- GaN(0001) with 75% of the surface Ga atoms terminated by OH and 25% by H2O, after adsorption of 3.8 HCl/nm², removal of one surface atom as GaCl3(g), 1.05 nm² cell: HSE06//r²SCAN+rVV10 (remark: not checked against measurements; a rebuilt layer, which a real surface needn't reach; an upper bound; the polar slab has an unscreened field; the starting surface has a lower form) energy required for removal at the least strongly held site found, any ligands being taken from the surface 3.34 eV
- α-cristobalite SiO2(101) with 4.9 single silanols per nm², after replacing 3.7 OH per nm² by F, removal of one surface atom as SiF4(g), 1.63 nm² cell: r²SCAN+rVV10 (remark: not checked against measurements; an upper bound) energy required for removal at the least strongly held site found, any ligands being taken from the surface 11.79 eV
- initially bare W(110), after adsorbing 14.2 O per nm², removal of one surface atom as WO2(g), 0.85 nm² cell: RPBE//r²SCAN+rVV10 (remark: not checked against measurements; an upper bound) energy required for removal at the least strongly held site found, any ligands being taken from the surface 7.38 eV
- 4H-SiC(0001), with one H on each top Si atom, after adsorbing 6.1 HF per nm², removal of one surface atom as SiF3(g), 0.98 nm² cell: rev-vdW-DF2//r²SCAN+rVV10 (remark: not checked against measurements; a rebuilt layer, which a real surface needn't reach; an upper bound; on the hexagonally stacked one of this polytype's two terraces) energy required for removal at the least strongly held site found, any ligands being taken from the surface 3.28 eV
- hydroxylated anatase TiO2(001) (4.7 terminal OH nm⁻²) after exchange of 4.7 OH nm⁻² for F, removal of one surface atom as TiF4(g), 1.28 nm² cell: HSE06//r²SCAN+rVV10 (remark: not checked against measurements; an upper bound) energy required for removal at the least strongly held site found, any ligands being taken from the surface 5.54 eV
- Cl/c-TaN(100) (cubic phase) with 1.3 Cl atoms nm⁻² adsorbed on the originally clean surface, removal of one surface atom as TaCl(g), 0.77 nm² cell: r²SCAN+rVV10 (remark: not checked against measurements; an upper bound; the starting surface has a lower form) energy required for removal at the least strongly held site found, any ligands being taken from the surface 8.76 eV
- hydroxyl-covered (111) facet of bixbyite-structured In2O3 carrying 3.4 bridged OH groups per square nanometer, after taking up 2.3 HCl per square nanometer, removal of one surface atom as H2O(g), 1.78 nm² cell: r²SCAN+rVV10 (remark: not checked against measurements; a rebuilt layer, which a real surface needn't reach; an upper bound) energy required for removal at the least strongly held site found, any ligands being taken from the surface 1.03 eV
- initially unpassivated copper (111) surface with hydrogen adsorbed to an areal density of 9.1 atoms/nm², removal of one surface atom as CuH(g), 0.66 nm² cell: RPBE//r²SCAN+rVV10 (remark: not checked against measurements; an upper bound) energy required for removal at the least strongly held site found, any ligands being taken from the surface 2.89 eV
- initially unpassivated aluminum (110) surface with chlorine adsorbed to an areal density of 8.9 atoms/nm², removal of one surface atom as AlCl2(g), 0.90 nm² cell: RPBE//r²SCAN+rVV10 (remark: not checked against measurements; a rebuilt layer, which a real surface needn't reach; an upper bound) energy required for removal at the least strongly held site found, any ligands being taken from the surface 1.87 eV
- fluorinated wurtzite ZnO(0001), with 5.6 bridging F per nm², after adsorbing 7.4 HF per nm², removal of one surface atom as ZnF2(g), 1.08 nm² cell: r²SCAN+rVV10 (remark: not checked against measurements; a rebuilt layer, which a real surface needn't reach; an upper bound; the polar slab has an unscreened field) energy required for removal at the least strongly held site found, any ligands being taken from the surface 3.74 eV
- β-Si3N4(0001) with 6.0 NH2 and 6.0 NH per nm², in which Cl has replaced 6.0 NH2 per nm², removal of one surface atom as SiCl4(g), 1.50 nm² cell: RPBE//r²SCAN+rVV10 (remark: not checked against measurements; an upper bound) energy required for removal at the least strongly held site found, any ligands being taken from the surface 5.52 eV
- Cl-passivated Si0.5Ge0.5(100)-2×1 (1 Cl/dimer atom) at an added O coverage of 0.8 atoms nm⁻², removal of one surface atom as SiCl(g), 1.23 nm² cell: HSE06//r²SCAN+rVV10 (remark: not checked against measurements; a rebuilt layer, which a real surface needn't reach; an upper bound; one random arrangement of the alloy) energy required for removal at the least strongly held site found, any ligands being taken from the surface 5.30 eV
- initially bare Ir(111), after adsorbing 11.8 N per nm², removal of one surface atom as Ir(g), 0.76 nm² cell: r²SCAN+rVV10 (remark: not checked against measurements; an upper bound) energy required for removal at the least strongly held site found, any ligands being taken from the surface 8.58 eV
- OH-covered m-HfO2(001) with 7.6 nm⁻² bridge-bonded OH, after one-for-one F-for-OH exchange of 7.6 OH nm⁻², removal of one surface atom as HfF4(g), 1.05 nm² cell: r²SCAN+rVV10 (remark: not checked against measurements; an upper bound) energy required for removal at the least strongly held site found, any ligands being taken from the surface 6.76 eV
- rearranged form of bare C54-TiSi2(001), after adsorbing 15.3 Cl per nm², removal of one surface atom as TiCl3(g), 1.57 nm² cell: RPBE//r²SCAN+rVV10 (remark: not checked against measurements; a rebuilt layer, which a real surface needn't reach; an upper bound) energy required for removal at the least strongly held site found, any ligands being taken from the surface 1.22 eV
- fluorinated (110) surface of rutile SnO2 bearing 4.7 terminal and 4.7 bridging F atoms per nm², following uptake of 3.1 HF molecules per nm², removal of one surface atom as SnF4(g), 1.29 nm² cell: HSE06//r²SCAN+rVV10 (remark: not checked against measurements; a rebuilt layer, which a real surface needn't reach; an upper bound; sensitive to the slab's thickness) energy required for removal at the least strongly held site found, any ligands being taken from the surface 1.00 eV
- hydroxylated α-Al2O3(0001), with 15.3 bridging OH per nm², after adsorbing 0.7 HCl per nm², removal of one surface atom as H2O(g), 1.37 nm² cell: HSE06//r²SCAN+rVV10 (remark: not checked against measurements; an upper bound) energy required for removal at the least strongly held site found, any ligands being taken from the surface 1.13 eV
- initially bare Ge(100), with buckled dimers (p(2×2)), after adsorbing 9.4 O per nm², removal of one surface atom as Ge(g), 1.28 nm² cell: HSE06//r²SCAN+rVV10 (remark: not checked against measurements; a rebuilt layer, which a real surface needn't reach; an upper bound) energy required for removal at the least strongly held site found, any ligands being taken from the surface 4.60 eV
- Cl-terminated Si(111) (one Cl per top Si atom) with 6.9 Cl per nm² additionally adsorbed, removal of one surface atom as SiCl4(g), 1.15 nm² cell: RPBE//r²SCAN+rVV10 (remark: not checked against measurements; a rebuilt layer, which a real surface needn't reach; an upper bound) energy required for removal at the least strongly held site found, any ligands being taken from the surface -0.44 eV
- initially bare InP(110), after adsorbing 20.4 F per nm², removal of one surface atom as PF3(g), 1.47 nm² cell: rev-vdW-DF2//r²SCAN+rVV10 (remark: not checked against measurements; a rebuilt layer, which a real surface needn't reach; an upper bound) energy required for removal at the least strongly held site found, any ligands being taken from the surface 0.27 eV
- monolayer MoS2, after replacing 2.9 S per nm² by 2 O each, removal of one surface atom as SO(g), 1.40 nm² cell: r²SCAN+rVV10 (remark: not checked against measurements; a rebuilt layer, which a real surface needn't reach; an upper bound; its electronic state is in doubt; this coverage is unstable against its neighbours, or a lower structure was missed) energy required for removal at the least strongly held site found, any ligands being taken from the surface 1.41 eV
- diamond (100) surface, initially bare with (2×1) symmetric dimers, with 2.0 × 10¹⁴ H atoms/cm² adsorbed, removal of one surface atom as CH2(g), 1.01 nm² cell: r²SCAN+rVV10 (remark: not checked against measurements; an upper bound; its electronic state is in doubt; r2SCAN+rVV10's magnetism here may be an artefact) energy required for removal at the least strongly held site found, any ligands being taken from the surface 10.15 eV
- initially bare TiN(100), after adsorbing 16.8 O per nm², removal of one surface atom as NO(g), 0.71 nm² cell: rev-vdW-DF2//r²SCAN+rVV10 (remark: not checked against measurements; a rebuilt layer, which a real surface needn't reach; an upper bound; the slab may be too thin) energy required for removal at the least strongly held site found, any ligands being taken from the surface 5.47 eV
- initially clean monoclinic ZrO2(-111) with 6.8 O per nm² each replaced by 2 Br, removal of one surface atom as ZrBr4(g), 1.33 nm² cell: rev-vdW-DF2//r²SCAN+rVV10 (remark: not checked against measurements; a rebuilt layer, which a real surface needn't reach; an upper bound) energy required for removal at the least strongly held site found, any ligands being taken from the surface 0.66 eV